Calculated properties

With r2SCAN meta-GGA, we obtain for an O atom (bonded to 1 In, 1 Ga and 1 Zn; 2.78 Å from the defect) at an O vacancy holding one H (charge -1; as H on metal; the missing O was bonded to 3 In and 1 Ga; nearest metals Ga at 1.5 Å, Zn at 1.9 Å, Ga at 2.2 Å, Zn at 3.2 Å and Ga at 3.3 Å) in InGaZnO4 in the amorphous phase (remark: not checked against measurements; a learned potential made the glass; metals trap two of the electrons, and in HSE06 such forms are almost never as stable as charge +1; without the cell's charged background, about 0.2 eV higher per unit of positive charge; with the core hole its sign may differ) an O 1s binding energy shift in the initial-state approximation, relative to the O mean in the pristine film of -0.45 eV and a defect-induced initial-state shift in the O 1s binding energy of the same atom of -0.12 eV.